| Crystal | Symmetry | Case | Functional | Remark | Result |
|---|---|---|---|---|---|
| CaRh2GaSi | I4mm | - | LDA | - | mean atomic volume 16.7 Å^3/atom |
| nickel(III) fluoride (NiF3) | R-3c | in the unit cell of PdF3 | BLYP | - | lowest zone-center optical phonon frequency (negative if imaginary) -1083 cm^-1 |
| ordered Sc0.5Al0.5N | P4/nmm | - | r2SCAN | - | mean atomic volume 10.0 Å^3/atom |
| SrLaAu2P2 | P-3m1 | [11-20] axis strained uniaxially by -3.6% | r2SCAN | - | mean atomic volume 22.6 Å^3/atom |
| Mn2CoNi | I-4m2 | - | HSE06 | doubtful | mean atomic volume 13.7 Å^3/atom |
| ScGaCO | R-3m | - | r2SCAN | - | lowest zone-center optical phonon frequency (negative if imaginary) 106.4 cm^-1 |
| K2ScInO4 | P2/m | - | r2SCAN | - | static dielectric constant κ 13.3 |
| SnSi4C | Imm2 | - | r2SCAN | - | unit-cell parameter a 3.668 angstrom; cell length b 3.780 angstrom; lattice parameter c 16.05 angstrom; volumetric mass density 3.629 g cm⁻³; mean nearest-neighbour (NN) spacing 2.221 angstrom |
| V2Tl | I4/mmm | in the unit cell of Nb2Tl | r2SCAN | - | electronic density of states near the Fermi level (within about 0.2 eV) 0.860 states/eV per atom; mean carrier speed at the Fermi energy 3.101 10⁵ m/s |
| magnesium germanium diarsenide (MgGeAs2) | I-42d | at 1.5 GPa | PBEsol | - | calculated min. direct gap 0.818 eV |
| BaS2 | Immm | - | PBEsol | - | lowest zone-center optical phonon frequency (negative if imaginary) 95.93 cm^-1 |
| MoNi | Pmma | on the lattice of MoPt | EAM (force field) | - | lowest zone-center optical phonon frequency (negative if imaginary) 52.61 cm^-1 |
| Zr2Ge | I4/mcm | - | TM | - | electronic density of states near the Fermi level (within about 0.4 eV) 0.550 states/eV per atom |
| Zr2W2C3 | R-3m | - | PET-OMat-S (machine-learned potential) | - | mean atomic volume 12.8 Å^3/atom |
| CaLiScIn | F-43m | - | r2SCAN | - | volumetric mass density 3.470 g cm⁻³; mean nearest-neighbour (NN) spacing 3.179 angstrom; unit-cell parameter a 7.343 angstrom; mean distance between the lithium site and the 8 closest atoms 3.179 angstrom |
| YHAt2 | P6_3/mmc | - | rVV10 | - | elastic stiffness coefficient c33 38.91 GPa; elastic stiffness coefficient c44 7.06 GPa; Poisson's ratio (Hill) 0.279 |
| Ti3RuCN3 | P4mm | - | HSE06 | - | electronic density of states near the Fermi level (within about 0.2 eV) 0.165 states/eV per atom |
| SrGaSi | I4_1md | - | HSE06 | - | calculated VBM–CBM gap 0.00 eV |
| VB | Pnma | - | r2SCAN | without LO-TO splitting | top zone-centre optical mode 795 cm^-1 |
| KAgCdSeS | P-1 | - | r2SCAN | - | electron effective mass 0.38 m_e |
| InGa2P3 | I-4m2 | (001) plane strained biaxially by +3% | GFN1-xTB (tight binding) | - | mean atomic volume 24.0 Å^3/atom |
| HfWS2Te2 | P-6m2 | - | vdW-DF2 | - | calculated VBM–CBM gap 0.00 eV |
| tin monophosphide (SnP) | C2/m | - | rVV10 | - | formation energy per atom 0.03 eV/atom |
| K2TlPO4 | Imm2 | - | PBEsol | - | static dielectric constant κ 19.4 |